r2SCAN gives the (11-23) facet of Ca2PtCuAs2 (space group #187) a work function of 3.82 eV.
r2SCAN gives the (001) facet of Ba3CaSn2RuO10 (space group #2) a work function of 2.71 eV.
r2SCAN+rVV10 predicts that the (101) surface of Sr2Pd2In (space group C2/c) has a work function of 3.18 eV.
r2SCAN predicts that the (211) facet of MgAg6Al2 (space group #71) has a work function of 4.30 eV.
r2SCAN gives the (211) facet of LuNi4As2 (space group #136) (without spin polarization) a work function of 4.38 eV.
r2SCAN predicts that the (010) facet of V2W (space group #67) has a work function of 4.96 eV.
r2SCAN+rVV10 gives the (212) facet of Cu2PtGa (space group #123) a work function of 4.75 eV.
r2SCAN gives the (101) surface of PtSi2 (space group Cmce) a work function of 4.84 eV.